Computed values

| compound | symmetry | theory | total magnetic moment per atom [μ_B/atom] |
|---|---|---|---|
| Rh-Pd-Al compound RhPd8Al | Cmmm, No. 65 | PBE | 0.00 |